DFT-r2SCAN run on Y₃Cu₈In [R3m] finished: mean Bader basin volume (Y) = 15.2 Å³, mean Bader basin volume (Cu) = 15.9 Å³, mean Bader basin volume (In) = 21.5 Å³
r2SCAN+rVV10 run on RbAgLaBr₅ [C2/c] finished: mean Bader basin volume (Rb) = 30.0 Å³, mean Bader basin volume (Ag) = 25.0 Å³, mean Bader basin volume (La) = 21.8 Å³, mean Bader basin volume (Br) = 42.2 Å³
r2SCAN+rVV10 run on C₈H₉CuF₈N₄Sb [P4/nmm] finished: mean Bader basin volume (Cu) = 9.3 Å³, mean Bader basin volume (Sb) = 8.2 Å³, mean Bader basin volume (C) = 9.5 Å³, mean Bader basin volume (N) = 13.0 Å³, mean Bader basin volume (H) = 4.3 Å³, mean Bader basin volume (F) = 16.0 Å³
DFT-r2SCAN run on Gd₄NS₃Cl₃ [P6₃mc] finished: mean Bader basin volume (Gd) = 16.4 Å³, mean Bader basin volume (N) = 13.9 Å³, mean Bader basin volume (S) = 26.2 Å³, mean Bader basin volume (Cl) = 28.0 Å³
DFT-r2SCAN run on Sc2Mg2IrIn6 [P4/mmm] finished: mean Bader basin volume (Sc) = 13.5 Å³, mean Bader basin volume (Mg) = 7.7 Å³, mean Bader basin volume (Ir) = 24.2 Å³, mean Bader basin volume (In) = 28.7 Å³
DFT-r2SCAN run on Mg₄IrPt₂ [R3̄m] finished: mean Bader basin volume (Mg) = 5.9 Å³, mean Bader basin volume (Ir) = 25.5 Å³, mean Bader basin volume (Pt) = 35.5 Å³
r2SCAN+rVV10 run on C₂₂H₁₂S₂ [P1] finished: mean Bader basin volume (C) = 10.8 Å³, mean Bader basin volume (H) = 6.5 Å³, mean Bader basin volume (S) = 23.7 Å³
DFT-r2SCAN run on Cs2UO4 [I4/mmm] finished: mean Bader basin volume (Cs) = 34.4 Å³, mean Bader basin volume (U) = 14.3 Å³, mean Bader basin volume (O) = 15.5 Å³
r2SCAN+rVV10 run on C₁₀H₉NO₆ [P1̄] finished: mean Bader basin volume (C) = 8.7 Å³, mean Bader basin volume (H) = 5.7 Å³, mean Bader basin volume (O) = 15.3 Å³, mean Bader basin volume (N) = 7.2 Å³
r2SCAN+rVV10 run on Ra3PoSe2 [P-3m1] finished: mean Bader basin volume (Ra) = 34.2 Å³, mean Bader basin volume (Po) = 59.4 Å³, mean Bader basin volume (Se) = 46.6 Å³
r2SCAN+rVV10 run on TiAt₂ [P3̄m1] finished: mean Bader basin volume (Ti) = 14.4 Å³, mean Bader basin volume (At) = 47.0 Å³
DFT-r2SCAN run on Mn₂FeAl [Pmm2] finished: mean Bader basin volume (Mn) = 13.7 Å³, mean Bader basin volume (Fe) = 16.2 Å³, mean Bader basin volume (Al) = 9.6 Å³